formula & symmetry & case & method & result \\
\hline
Pr8Ni4O17 & C2 & - & r2SCAN+U & bulk modulus 161 GPa \\
BaSrCrWO6 & F-43m & - & r2SCAN & E_f -2.8 eV per atom \\
Sc11Nb3O24 & P1 & - & r2SCAN with the gap of HSE06, with independent particles & max. principal optical refractive index extrapolated to zero photon energy 2.14; WDD single-effective-oscillator energy Eo 8.8 eV \\
K7NaSn2Ge6 & Pa-3 & - & HSE06 & calculated Eg (direct) 1.87 eV \\
VWReB6 & R-3m & - & r2SCAN+rVV10 & shear modulus G 263 GPa; Young's modulus of elasticity 623 GPa \\
W3MoS8 & P-6m2 & - & HSE06, on the structure from r2SCAN+rVV10 & high-frequency dielectric constant (HSE06) 10.52 \\
Zn3WN4 & P-43m & - & r2SCAN & density 7.45 g/cm³; energy relative to the most stable decomposition products 28 meV/atom; cohesive energy Ec 4.32 eV per atom \\
D022 TaPd3 & I4/mmm & (114) surface & r2SCAN & surface energy γ 2.3 J/m^2 \\